Simulation summary

* In₂Zn₂MgSr in P3̄m1, trigonal: DFT (PBEsol) formation energy per atom -0.24 eV atom⁻¹
* GaSc₃Lu₂N₆ in Pm, monoclinic: r2SCAN meta-GGA formation energy per atom -1.78 eV atom⁻¹
* In₃Ga₃Al₄P₆Bi₄ in Cm, monoclinic: DFT (PBEsol) formation energy per atom -0.09 eV atom⁻¹
* double perovskite strontium aluminum niobate: SevenNet-l3i5 (machine-learned potential) formation energy per atom -2.95 eV atom⁻¹
* Zn₅MgSe₆ in R3, rhombohedral: DFT (PBEsol) formation energy per atom -0.74 eV atom⁻¹
* Al₂AgPd₆ in Fmmm, orthorhombic: r2SCAN meta-GGA (remark: doubtful: it includes the strain energy of another functional's geometry) formation energy per atom -0.54 eV atom⁻¹
* KCuSe in P63/mmc: r2SCAN meta-GGA formation energy per atom -0.81 eV atom⁻¹
* CuSiAsS in R3m, rhombohedral: HSE06 hybrid DFT formation energy per atom -0.38 eV atom⁻¹
* Nb2WTiO8 in Cmmm: DFT (PBEsol) formation energy per atom -2.55 eV atom⁻¹
* NbW in Cmmm, orthorhombic: DFT (PBEsol) formation energy per atom -0.06 eV atom⁻¹
* InPt₂Y₂ in Immm, orthorhombic: PET-OMat-S (machine-learned potential) formation energy per atom -1.04 eV atom⁻¹
* BiCuTe₃ in Cmc2₁, orthorhombic: MACE-MPA-0 (machine-learned potential) formation energy per atom -0.14 eV atom⁻¹
* Ga₄N₂AsSb in P3m1, trigonal: DFT-LDA formation energy per atom -0.20 eV atom⁻¹
* Nb8Ni3Pt in C2/m: HSE06 hybrid DFT formation energy per atom -0.18 eV atom⁻¹
* Ge₃Si₂C₃ in Fmm2, orthorhombic: vdW-DF2 formation energy per atom 0.36 eV atom⁻¹
* Ni₂CoTi₃Si₃ in P3m1, trigonal: OFR2 (remark: doubtful: it includes the strain energy of another functional's geometry) formation energy per atom -0.35 eV atom⁻¹
* Tl₂PBi in I4̄2d, tetragonal: DFT-LDA (remark: doubtful: it includes the strain energy of another functional's geometry) formation energy per atom 0.25 eV atom⁻¹
* SrCaIn2Al2Te8 in P422: PET-MAD-S 1.6 (machine-learned potential) formation energy per atom -0.95 eV atom⁻¹
* Au₂Ag₇ in I4/mmm, tetragonal: PET-OMat-S (machine-learned potential) formation energy per atom -0.04 eV atom⁻¹
* Rb₂GeSb₂ in Ibam, orthorhombic: SevenNet-0+D3(BJ) (machine-learned potential) formation energy per atom -0.33 eV atom⁻¹
* MoTiY₂CSi₂ in Cm, monoclinic, Cm order with 33% unlike pairs: r2SCAN meta-GGA formation energy per atom -0.73 eV atom⁻¹
* Ge₂SnSiP₄ in I4̄, tetragonal: DFT (PBEsol) (remark: doubtful: it relaxed to a cell whose proportions differ from the given one's by over 8%) formation energy per atom 0.11 eV atom⁻¹
* AlCuSTe in P1, triclinic: DFT (PBEsol) (remark: doubtful: it relaxed to a cell whose proportions differ from the given one's by over 8%) formation energy per atom -0.47 eV atom⁻¹
* Pb₄SSeTe₂ in P4/mmm, tetragonal: SevenNet-l3i5 (machine-learned potential) formation energy per atom -0.44 eV atom⁻¹